Calculations on an O atom (bonded to 2 In and 1 Ga; 3.88 Å from the defect) at interstitial H (charge +1; as a hydroxyl; nearest metals Zn at 2.4 Å, In at 2.6 Å, Zn at 2.6 Å, Zn at 2.8 Å and In at 2.9 Å) in low-density a-InGaZnO$_4$ model with ρ = 5.24 g·cm⁻³ with r²SCAN (remark: such values missed their lab check; a learned potential made the glass) yield a C_Q(¹⁷O) of 5.68 MHz and a quadrupolar asymmetry of 0.37.
With transition-state theory on RPBE//r2SCAN+rVV10, we obtain for the reaction O-Hf(MeCp)2(OMe)* + H2O → O-Hf(MeCp)(OH)(OMe)* + MeCpH (co-reactant's ligand exchange; following O-H* + Hf(MeCp)2Me(OMe) → O-Hf(MeCp)2(OMe)* + CH4; the grafted Hf is bonded to one O of the surface) on low-cristobalite SiO$_2$(101) with 4.9 single silanol groups per square nanometre (1.63 nm² cell) (remark: r2SCAN+rVV10 missed its lab check on barriers; a higher saddle may lie on the way) a log10 of the rate in s⁻¹ per unoccupied site for gas-phase reactant at 1 Torr crossing the barrier at 100 °C of -6.4, a log10 of the rate in s⁻¹ per unoccupied site for gas-phase reactant at 1 Torr crossing the barrier at 200 °C of -4.6, a log10 of the rate in s⁻¹ per unoccupied site for gas-phase reactant at 1 Torr crossing the barrier at 300 °C of -3.4, a log10 of the rate in s⁻¹ per unoccupied site for gas-phase reactant at 1 Torr crossing the barrier at 400 °C of -2.5, a log10(k/s⁻¹) from the adsorbed state at 100 °C of 0.6 and a log10(k/s⁻¹) from the adsorbed state at 200 °C of 3.2.
With PBEsol on HSE06 geometries, we obtain for F on the O site next to C on the O site (F$_\text{O}$–C$_\text{O}$) in baddeleyite-type hafnium oxide (charge 0, spin 1/2, on the O site with 4 Hf at a mean 2.20 Å and the O site with 3 Hf at a mean 2.08 Å, about C1 symmetry, nucleus: F with 3 Hf at 2.10 to 2.34 Å, part of the defect, 2.63 Å from the atom with the most spin) (remark: this charge is never the stable one) a Voronoi spin population of the atom of 0.001 electrons.
Calculations on the reaction SiH(NMe2)3 → Si(NMe2)3* + H* (SiH(NMe2)3 = tris(dimethylamino)silane) at a full inhibitor layer of aniline (bound by aniline → C6H6N* + ½ H2; 1.9 per nm²), less one molecule per cell, on bare Ru(0001) (1.57 nm² cell) with optB88-vdW//r2SCAN+rVV10 (remark: not checked against measurements) yield an energy change of reaction from isolated reactants to adsorbed products of -2.56 eV.